## BI3 adsorbed on Mo(111)
rev-vdW-DF2 results
shortest I-Mo distance (adsorbate I, surface Mo): 2.84 angstrom
longest I–B bond in the adsorbed species: 2.65 angstrom